Calculated properties

According to PBEsol ΔSCF on r2SCAN+rVV10 geometries, a surface Al atom (bonded to 4 O, and to Cl of the adsorbate; 3.1 Å below the adsorbate-free surface's top heavy atom) beside reacted HfCl4 (split into Cl3Hf (on F and O) and Cl (on Al)) on amorphous Al2O3 with 7.2 F per nm² (coverage 0.90 per nm²) (remark: its lab check passed, but had no case like this; one small patch, and a learned potential made the glass; the surface is metastable, as it has a lower form; its calibration, in a metal, may not carry over; other products may be lower) has an Al 2p3/2 core-level binding energy (CLBE, from the surface's pre-adsorption vacuum level, aligned to one measured peak) of 80.58 eV.